bare Mo(110) slab, F atom (in F3W; bonded to W) of the adsorbed product of the step WF4* → WF3* + F* (earlier: WF6 dissociates at its bond to F, then the fragment gives F to the face), coverage 0.89 per nm²; RPBE ΔSCF on r2SCAN+rVV10 geometries (remark: not checked against measurements; the product may have lower forms); chemical shift of the fluorine 1s binding energy relative to fluorine bonded to tungsten in WF₆ vapour, corrected by adding the work function of the adsorbate-free surface: -5.22 eV
fluorite CaF₂, hydrogen interstitial defect, charge +1, atom: F with 1 H at 1.13 Å, 1 F at 2.26 Å and 4 Ca at 2.51 to 2.55 Å, 1.1 Å from the defect; r2SCAN ΔSCF (remark: such values missed their lab check, which had only other elements); ΔEB(F 1s) relative to the perfect crystal: 2.81 eV; initial-state F 1s binding-energy shift with respect to the pristine crystal: 2.58 eV; core-hole screening component of the fluorine 1s XPS chemical shift vs. the defect-free crystal: 0.23 eV
alpha-quartz SiO2 (P3221), F on O's site next to P on Si's site, charge -2, atom: F with 1 Si at 1.71 Å, part of the defect; PBEsol ΔSCF on r2SCAN geometries (remark: such values missed their lab check, which had only other elements); F 1s XPS chemical shift vs. F on the O site (q = +1): -7.51 eV
amorphous HfO₂ surface with OH at an areal density of 6.7 nm⁻², F atom (in C5HF6O2; bonded to C; one of 6 alike) of reacted hexafluoroacetylacetone (enol) (split into C5HF6O2 (on Hf) and H (on O)), coverage 0.84 per nm²; HSE06 ΔSCF on r2SCAN+rVV10 geometries (remark: not checked against measurements; one small patch, and a learned potential made the glass; other products may be lower); F 1s binding energy minus that of F bonded to C in gaseous hexafluoroacetylacetone at 1.34 Å from its non-hydrogen neighbor: -1.85 eV
Ru(0001), with a full layer of H in fcc hollows, F atom (bonded to 3 Ru of the surface) of reacted XeF2 (split into Xe (with no bond to the surface), F (on Ru) and HF (with H from the slab, with no bond to the surface)), coverage 0.99 per nm²; PBEsol ΔSCF on r2SCAN+rVV10 geometries (remark: not checked against measurements; other products may be lower); chemical shift of the fluorine 1s binding energy relative to fluorine bonded to xenon in XeF₂ vapour, corrected by adding the work function of the adsorbate-free surface: -3.32 eV
hydroxyl-covered (0001) face of alpha-Al₂O₃ bearing 15.3 bridged OH groups per square nanometre, F atom (bonded to 2 Al of the surface) of reacted PF5 (split into F4HOP (with OH from the slab, with no bond to the surface) and F (on Al)), coverage 0.73 per nm²; PBEsol ΔSCF on r2SCAN+rVV10 geometries (remark: not checked against measurements; other products may be lower); core-level shift (CLS) of F 1s with respect to the mean over the distinct F atoms bound to P in the free PF₅ molecule: -5.32 eV
bare Ir(111) slab, F atom (in F5Mo; bonded to Mo; one of 3 alike) of the adsorbed product of the step MoF6 → MoF5* + F*, coverage 0.98 per nm²; r2SCAN ΔSCF on r2SCAN+rVV10 geometries (remark: not checked against measurements; the product may have lower forms); chemical shift of the fluorine 1s binding energy relative to fluorine bonded to molybdenum in MoF₆ vapour, corrected by adding the work function of the adsorbate-free surface: -3.95 eV; F 1s XPS shift due to initial-state effects, relative to Mo-bound F in MoF₆ vapor, after adding the work function of the surface without adsorbate: -1.29 eV; core-hole screening part of the F 1s CLS relative to F bonded to Mo in an isolated MoF₆ molecule, with the pre-adsorption surface work function added to the binding energy: -2.66 eV
a-Si₃N₄ surface at coverages of 4.3 nm⁻² for NH₂ and 4.3 nm⁻² for NH, F atom (in F5Mo; bonded to Mo; F-Mo 1.88 Å; one of 4 alike) of reacted MoF6 (split into F5Mo (on N) and F (on Si)), coverage 0.86 per nm²; r2SCAN ΔSCF on r2SCAN+rVV10 geometries (remark: not checked against measurements; one small patch, and a learned potential made the glass; the surface is metastable, as it has a lower form; other products may be lower); EB(F 1s) − EB(F 1s, F bonded to Mo in MoF₆ gas): -4.36 eV; initial-state part of BE(F 1s) − BE(1s of Mo-bonded F in MoF₆ gas): -3.20 eV; screening term in ΔEB(F 1s) relative to Mo-bound F in MoF₆(g): -1.16 eV